Formula, Space group, Case, Theory, Remark, Result
Ca4CuNi3Si8, C2/m, -, HISS, -, electronic density of states near the Fermi level (within about 0.4 eV) 0.221 states/eV per atom; excess enthalpy over a mechanical mixture of P63/mmc CaNiSi2 and P63/mmc CaCuSi2 -7.510 meV per atom
Sr2CoCuP2, P-6m2, -, optB88-vdW, -, electronic density of states near the Fermi level (within about 0.4 eV) 0.598 states/eV per atom; degree of spin polarisation around EF -33.81 %; largest atomic spin magnetic moment 0.867 μB
Zr2FeAl3, R-3m, "Ta substitutional on Zr, 1/8 substitution", HSE, "doubtful: the run may have ended in a false, metastable or unconverged electronic or spin state", electronic density of states near the Fermi level (within about 0.4 eV) 0.453 states/eV per atom; degree of spin polarisation around EF 10.77 %; net spin magnetic moment per cell 11.59 μB; largest atomic spin magnetic moment 3.198 μB
Mg4Au3As, R-3m, "Cd substituting for Au (14-fold site), 1 in 12", GGA-PBEsol, -, electronic density of states near the Fermi level (within about 0.4 eV) 0.287 states/eV per atom